monoclinic HfO2 (P21/c), Ir on Hf's site, charge 0, spin 1/2, about C1 symmetry, nucleus: Ir with 6 O at 1.94 to 2.13 Å, part of the defect and with the most spin / r²SCAN on HSE06 geometries / net spin on the atom (in its Voronoi cell) 0.709 electrons